Calculated properties

Q: What does transition-state theory on optB88-vdW//r2SCAN+rVV10 give for the reaction O-H* + HfCl4 → O-HfCl3* + HCl at a full inhibitor layer of butylamine (bound by BuNH2 + OH* → C4H10N* + H2O; 4.2 per nm²) on non-crystalline HfO2 with 6.7 surface OH groups per square nanometer (in-plane cell area 1.19 nm², pressure of the gas 10 Pa) (remark: not checked against measurements; from a constrained structure, not a true saddle; one patch of a glass that a learned potential made; the top may be a constrained point on the way into the layer; with estimated vibrations)?
A: The base-10 logarithm of the per-site net rate in s⁻¹ at 150 °C, assuming no competing reactions is 2.5, the base-10 logarithm of the per-site net rate in s⁻¹ at 250 °C, assuming no competing reactions is 1.9 and the base-10 logarithm of the per-site net rate in s⁻¹ at 350 °C, assuming no competing reactions is 1.5.

Task: estimate the transition-state theory on r2SCAN+rVV10 result for the reaction [C7H17NO2Si]H* + Ru(EtCp)2 → [C7H17NO2Si]Ru(EtCp)* + EtCpH (Ru(EtCp)2 = bis(ethylcyclopentadienyl)ruthenium) at a full inhibitor layer of (3-aminopropyl)triethoxysilane (bound by APTES + H* → SiC7H18NO2* + C2H6O; 1.4 per nm²), less one molecule per cell, on non-crystalline SiO2 with 4.1 surface OH groups per square nanometer (in-plane cell area 1.45 nm², pressure of the gas 10 Pa) (remark: not checked against measurements; an unconfirmed saddle; one patch of a glass that a learned potential made; other bonds change too; the separated products may be too high; the slab has a lower form; with estimated vibrations).
Answer: base-10 logarithm of the per-site net rate in s⁻¹ at 250 °C, assuming no competing reactions -21.5 and base-10 logarithm of the per-site net rate in s⁻¹ at 350 °C, assuming no competing reactions -18.4